DFT results

At the r²SCAN level, Ag₄InNbS₆ in P3 shows a bulk modulus B of 66 GPa.
According to the study of a defect (r2SCAN, against HSE06's band edges, with one trapped carrier's self-interaction removed), Na_Ca in calcium metagermanate garnet has a defect formation energy at mid-gap under the most favorable growth conditions of 0.87 eV.